Calculated properties

crystal	space group	theory	result
gibbsite alumina trihydrate	-	HSE06	calculated E_gap 7.20 eV
Sr4Pd2In3	C2/m	r2SCAN	atomic volume 30.7 Å3/atom
CsCr(PO4)2	C2/m	r2SCAN+U	atomic volume 15.1 Å3/atom
Y2ScAg	P4mm	r2SCAN	magnetic moment per atom 0.00 μB/atom